With LAK on r2SCAN geometries, we obtain for a Ga atom (neighbours O at 1.83, 1.83 and 1.86 Å; H at 1.64 Å; nearest metal Zn at 3.09 Å; 1.64 Å from the defect) at an O vacancy holding two H (charge +2; as one H on metal and a hydroxyl; the missing O was bonded to 1 Ga and 2 Zn; nearest metals Ga at 2.1 Å, Zn at 2.2 Å, Zn at 2.5 Å, Zn at 3.3 Å and Ga at 3.9 Å) in a-InGaZnO4 at a low density of 5.53 g/cm³ (remark: such values missed their lab check; a learned potential made the glass) a C_Q (e²qQ/h) of ⁷¹Ga of -12.4 MHz and a quadrupolar asymmetry of 0.40.